Computed values

At the DFT-r2SCAN level, Ag2BaIn2 [I4/mmm] shows a states at the Fermi level per eV per atom of its element (Ba 5d) of 0.60, a states at the Fermi level per eV per atom of its element (Ag 4d) of 0.047, a states at the Fermi level per eV per atom of its element (In 5s) of 0.059 and a states at the Fermi level per eV per atom of its element (In 5p) of 0.58.
At the r2SCAN+rVV10 shifted to the HSE06 gap level, Br6H2Tc [C2/c] shows a refractive index at 589 nm (at 25° from a) of 2.25, a refractive index at 589 nm (at 7° from b) of 2.32 and a refractive index at 589 nm (at 18° from c) of 2.43.
At the DFT-r2SCAN level, PdV2S5 [C2/m] shows an electrons per atom (filled shells, Pd 4d) of 8.9, a band centre from the Fermi level (filled shells, Pd 4d) of -3.16 eV, an electrons per atom (filled shells, V 3d) of 3.8, a band centre from the Fermi level (filled shells, V 3d) of -2.66 eV, an electrons per atom (filled shells, S 3p) of 4.4 and a band centre from the Fermi level (filled shells, S 3p) of -3.59 eV.
According to DFT-HSE06, O21Ru6Sr7 [R3] has a calculated gap of one spin of 1.77 eV.
According to DFT-r2SCAN, SrDy2Al2O7 [I4/mmm] has an elastic constant (C11) of 330 GPa, an elastic constant (C12) of 103 GPa, an elastic constant (C13) of 140 GPa, an elastic constant (C33) of 315 GPa, an elastic constant (C44) of 137 GPa and an elastic constant (C66) of 144 GPa.
At the r2SCAN+U+rVV10 level, CsTiBr4 [C2/c] shows a mean electron effective mass of 20.00 electron masses.
According to DFT-r2SCAN, Au4GaGe3Sr2 [P-4m2] has an elastic constant (C11) of 123 GPa, an elastic constant (C12) of 42.3 GPa, an elastic constant (C13) of 69.4 GPa, an elastic constant (C33) of 121 GPa, an elastic constant (C44) of 32.8 GPa and an elastic constant (C66) of 20.4 GPa.
According to r2SCAN shifted to the HSE06 gap, F7GaMgNa2 weberite has a refractive index at long wavelengths of 1.37, an electronic permittivity of 1.88, a refractive index at 589 nm of 1.38, a birefringence at long wavelengths of 0.005, a birefringence at 589 nm of 0.005 and a Abbe number of 110.